Simulation summary

According to r²SCAN, the (0 0 1) face of Sc1 Te2 in Immm (13.5 Å thick film) has a work function of 5.38 eV.